DFT results

1. gas-phase reaction Mo(CO)5 + Si(OH)2(OSiH3)2 → MoH(OSi(OH)(OSiH3)2)(CO)5, second reactant: a molecular model of a geminal silanol; surface modeled: silica: transition-state theory with Eckart tunneling on ωB97M-V//ωB97X-D3(BJ) (remark: not checked against measurements) high-pressure-limit log₁₀(reaction efficiency per collision) at 100 °C -15.0, high-pressure-limit log₁₀(reaction efficiency per collision) at 200 °C -13.3, high-pressure-limit log₁₀(reaction efficiency per collision) at 300 °C -12.2, high-pressure-limit log₁₀(reaction efficiency per collision) at 400 °C -11.4